Computed values

1. low-density amorphous InGaZnO4 (5.53 g/cm³), O atom (bonded to 3 Ga; 2.50 Å from the defect) at an O vacancy holding one H (charge +1; as H on metal; the missing O was bonded to 3 Ga and 1 Zn; nearest metals Ga at 2.1 Å, Zn at 2.2 Å, Ga at 2.4 Å, Ga at 2.5 Å and Ga at 3.1 Å): r2SCAN meta-GGA (remark: such values missed their lab check; a learned potential made the glass; the structure isn't a minimum in HSE06) quadrupole coupling C_Q of ¹⁷O 5.56 MHz, field-gradient asymmetry η 0.72